Calculated properties

With RPBE on r²SCAN geometries, we obtain for a molybdenum substitutional on nickel (Mo_Ni) in trigonal Ni2Al3 (space group P-3m1, trigonal) (Δμ_i ≤ 0 and vacancy E_f ≥ 0 as the only bounds on the rich limits, no limits from other compounds) (remark: not checked against measurements) a Mo impurity formation energy in the Ni-rich limit, referenced to bulk Mo of 2.94 eV and a Mo impurity formation energy in the Al-rich limit, referenced to bulk Mo of 1.45 eV.
Calculations on the reaction Si-CH3 + H2S → Si-SH + CH4 of one molecule with one Si-CH3 bond in amorphous organosilicate dielectric (SiCOH) averaging 0.33 methyl groups per silicon atom (simulated as Si30C10O55H30) (one representative site, d(Si–C) = 1.83 Å, attacked Si bound to 3 O + 1 C, leaving C to 3 H + 1 Si, ∠Si–C–X = 110°, 111°, 112°) with PBE0-D3(BJ) on r²SCAN+rVV10 geometries (remark: the same calculation in r2SCAN+rVV10 missed its lab check on reaction energies; the glass is a bond-switching model) yield a ΔE_r (free gas + empty glass → reacted glass + free gaseous byproduct, < 0 if favorable) of -0.61 eV.
With TASK on r²SCAN+rVV10 geometries, we obtain for a short-circuited TaN(111)/Hf0.5Zr0.5O2(001)/TaN(111) capacitor with a polar Pca2_1 film and Ta-terminated electrodes (8 cation planes thick, ordered alloy, rock-salt TaN strained to the film, abrupt single-domain model, polarization relative to cubic fluorite, 1/2 O removed per outermost cation at the top interface, polarized toward the top interface) (remark: not checked against measurements; an electrode reconstructed; an electrode reconstructed in the reference capacitor) an electron barrier shift ΔΦ_e at the upper interface (nonstoichiometric minus stoichiometric) of -1.49 eV.
With PBEsol (partly with r²SCAN force constants) + T-matrix and Boltzmann transport, we obtain for a fluorine interstitial (F_i) in cubic diamond (C) (1×10²⁰ cm⁻³ of defects in the -1 charge state, neglecting phonon-carrier scattering) (remark: the same calculation in r2SCAN missed its lab check on dopants that give free carriers; may not be converged in the phonon mesh; from a small supercell, whose images affect the defect strongly; rough, as an atom is too loosely held to be harmonic) a relative reduction in κ_ph (300 K) of 64 % and a 300 K thermal resistivity rise due to defects of 0.77 m K/kW.
Calculations on a bismuth substitutional on magnesium (Bi_Mg) in periclase (MgO) (1×10²⁰ cm⁻³ of defects in the +3 charge state, neglecting phonon-carrier scattering) with r²SCAN + T-matrix and Boltzmann transport (remark: this method missed its lab check on dopants that give free carriers) yield a phonon thermal conductivity at room temperature with the defect's mass mismatch but unchanged force constants of 41.3 W m⁻¹ K⁻¹.
With PBEsol, we obtain for the band of the C-C stretch of CH3 bonded to C (mixed with the rock of CH3 bonded to C; the 2nd highest in wavenumber of 4 such; one mode per cell) at the reacting site before the step O-SiH2(NHtBu)* + H2O → O-SiH2(OH)* + tBuNH2 (earlier: SiH2(NHtBu)2 binds at O-H and loses NHtBu as tBuNH2) on amorphous InGaZnO4 with 6.9 OH per nm² (1.2 nm² cell) (remark: not checked against measurements; one small patch, and a learned potential made the glass; rough, from few k-points) a total in-plane IR intensity per cell (both components added) of 57 km/mol.
With r²SCAN+rVV10//rev-vdW-DF2, we obtain for solid Ba(C5Me5)2(thf)2 (molecular crystal in the C2/c structure, primitive cell of 4 formula units) (remark: the same calculation in rev-vdW-DF2 missed its lab check on differences between like compounds) an enthalpy of sublimation at 298 K of 192.3 kJ mol⁻¹.
With HSE06 on r²SCAN geometries, we obtain for an In atom (bonded to 6 O; 3.70 Å from the defect) at an O vacancy holding one H (charge +1; as H on metal; the missing O was bonded to 3 In; nearest metals In at 2.1 Å, In at 2.2 Å, In at 2.9 Å, In at 3.7 Å and In at 3.7 Å) in amorphous In-Ga-Zn oxide (In:Ga:Zn = 4:1:1) (remark: such values missed their lab check, which had only other elements; a learned potential made the glass) a C_Q(¹¹⁵In) of -97 MHz.
Calculations on Ge cluster model Ge(OH)F2-GeH3 undergoing Ge-Ge oxidation by HO2⁻ in water (reactants plus 3 explicit H2O, etchant conc. 1 M, multistep oxidative route) with ωB97M-V/SMD//B3LYP-D4 (remark: this method missed its lab check; B3LYP-D4 and ωB97M-V disagree, so the saddle may be misplaced; probably too high, as this functional overestimates saddles with a long O-O bond; ωB97M-V's barriers for Ge and SiGe are far above those from measured etch rates) yield an electronic part (gas phase) of the Gibbs activation barrier at 25 °C of 104.0 kJ mol⁻¹, a solvation part of ΔG_act (continuum model, T = 25 °C) of -4.5 kJ mol⁻¹, a zero-point component ΔE_ZPE of the Gibbs activation energy at 25 °C of -8.5 kJ mol⁻¹, a ΔH_therm contribution to ΔG‡(25 °C) of 0.7 kJ mol⁻¹ and a −TΔS contribution to ΔG‡ at 25 °C of -2.6 kJ mol⁻¹.
Calculations on a capacitor stack at 0 V (film: wurtzite Al0.86Sc0.14N (0001), both electrodes: Mo-terminated MoN (0001)) (8-cation-plane alloy film, zigzag-chain minority-cation order, NiAs-type MoN strained to match, abrupt contacts, single-domain state) with RPBE on r²SCAN+rVV10 geometries (remark: the same calculation in HSE06 missed its lab check) yield an electron Schottky barrier height with polarization pointing away from the interface of 1.32 eV, an n-type SBH (polarization into the interface) of 1.90 eV, a depth of the valence-band maximum below the electrode Fermi level (P away from the interface) of 2.22 eV and a p-type Schottky barrier with polarisation pointing towards the interface of 1.64 eV.
With CCSD(T)//ωB97X-D3(BJ), we obtain for the gas-phase dissociative ionization e⁻ + SiCl4(NHMe2) → SiCl3(NHMe2) + Cl⁺ + 2 e⁻ (remark: not checked against measurements) a 0 K thermochemical limit for the reaction of 17.15 eV.
With HSE06-D3(BJ)//r²SCAN+rVV10, we obtain for the etch step F(g) → F (on the site's own Si), with the surface's Si-Si parted (the first reaction of F• near the Si-Si dimer bond of (*Si)2(*SiF)SiF; biaxially strained by -2%) on Si(100)-(2×1), with one F on each dimer atom (1.14 nm² cell) (remark: this method missed its lab check on barriers; a barrierless path may exist; another bond may react more easily; its electronic state is in doubt; semilocal DFT tends to lower or remove radicals' barriers; the etchant has already bound at the start; the saddle may be that of another motion) an activation energy E_a referenced to the path's starting point of 0.21 eV.